First-principles data

rhombohedral Zr3N2 (zirconium nitride) [R-3c, #167], neutral N self-interstitial, 30-atom supercell | r2SCAN meta-GGA | density of states within about 0.4 eV of the Fermi level 0.387 states/eV per atom
tetragonal Ca2TiPt3Si4 (calcium titanium platinum silicide) [P-4m2, #115], neutral Si vacancy defect (site 1 of 3), 40-atom supercell | DFT-LDA | density of states within about 0.4 eV of the Fermi level 0.504 states/eV per atom
cubic intermetallic YPd7 [Fm-3m, #225], neutral Y vacancy defect, 32-atom supercell | DFT (PBEsol) (remark: doubtful) | density of states within about 0.4 eV of the Fermi level 1.187 states/eV per atom
hexagonal intermetallic Mg14InBi [P-6m2, #187], neutral Mg vacancy defect (next to 12 Mg), 48-atom supercell | HSE06 hybrid DFT (remark: doubtful) | density of states within about 0.4 eV of the Fermi level 0.338 states/eV per atom
tetragonal HfNi6Sb (hafnium nickel antimonide) [P4/mmm, #123], neutral Sb vacancy defect, 32-atom supercell | HSE06 hybrid DFT | density of states within about 0.4 eV of the Fermi level 0.359 states/eV per atom
orthorhombic Zr2IrPtSi2 (zirconium iridium platinum silicide) [Pmn21, #31], neutral Pt-on-Si antisite defect (next to 3 Ir, 1 Pt and 5 Zr), 24-atom supercell | rev-vdW-DF2 | density of states within about 0.4 eV of the Fermi level 0.528 states/eV per atom
rhombohedral Y3Zr3TaN8 (yttrium zirconium tantalum nitride) [R-3m, #166], Pb substitutional on Zr, 1-in-12 replacement | HSE06 hybrid DFT | density of states within about 0.4 eV of the Fermi level 0.149 states/eV per atom
trigonal Fe3Al2Si (iron aluminum silicide) [P-3m1, #164], Ru substitutional on Fe (8-fold site), 1-in-27 replacement | r2SCAN meta-GGA | density of states within about 0.4 eV of the Fermi level 0.675 states/eV per atom | spin polarisation near the Fermi level -26.22 % | net spin moment of the cell 8.828 μB | largest spin moment on one atom 1.690 μB
hexagonal intermetallic Mg3Pd [P63cm, #185], neutral Mg vacancy defect (site 2 of 4), 24-atom supercell | HSE03 | density of states within about 0.4 eV of the Fermi level 0.392 states/eV per atom
rhombohedral intermetallic Mg4Au3In [R-3m, #166] | mBEEF | density of states within about 0.4 eV of the Fermi level 0.276 states/eV per atom
trigonal Hf4S3Se4Te [P3m1, #156], Zr substitutional on Hf (site 2 of 4), 25% Zr doping | optPBE-vdW | density of states within about 0.4 eV of the Fermi level 0.217 states/eV per atom
hexagonal Ta4AuSiC2 [P-6m2, #187] | vdW-DF-cx | density of states within about 0.4 eV of the Fermi level 0.425 states/eV per atom
monoclinic intermetallic Ta6W5Al [C2/m, #12] | r2SCAN meta-GGA | density of states within about 0.4 eV of the Fermi level 0.654 states/eV per atom
ScRh2Pt [P4/mmm] | LAK | density of states within about 0.4 eV of the Fermi level 0.838 states/eV per atom
α-TiAu, Ge substitutional on Ti, 1-in-16 replacement | DFT-LDA | density of states within about 0.4 eV of the Fermi level 0.611 states/eV per atom
tetragonal intermetallic CoPt4 [I4/mmm, #139], Cu substitutional on Co, 1-in-5 replacement | SOGGA | density of states within about 0.4 eV of the Fermi level 1.282 states/eV per atom | spin polarisation near the Fermi level -17.18 % | net spin moment of the cell 12.69 μB | largest spin moment on one atom 2.003 μB